{"compound": "Li2CdMg", "space_group": "F-43m", "method": "PET-OMAD-S (machine-learned potential)", "volume [Å³/atom]": 18.7}
{"compound": "GeBi2Se2Te2", "space_group": "R-3m", "method": "PET-MAD-S 1.6 (machine-learned potential)", "volume [Å³/atom]": 28.6}
{"compound": "TaAu6Sb", "space_group": "P4/mmm", "method": "MACE-MPA-0 (machine-learned potential)", "volume [Å³/atom]": 19.0}
{"compound": "Ba5AuZn4", "space_group": "P4/mmm", "system": "uniaxial strain ε = -0.75% along [100]", "method": "r2SCAN", "volume [Å³/atom]": 33.3}
{"compound": "Rb2CdGeSe4", "space_group": "I-4", "method": "PBEsol", "volume [Å³/atom]": 31.5}
{"compound": "HfTa2VC3", "space_group": "R3m", "method": "PBEsol", "volume [Å³/atom]": 12.0}
{"compound": "P4Ta2O11", "space_group": "P-1", "method": "r2SCAN", "volume [Å³/atom]": 15.1}
{"compound": "Ca4HfPtO8", "space_group": "P2/m", "system": "-3% biaxial strain in the (010) plane", "method": "r2SCAN", "volume [Å³/atom]": 12.3}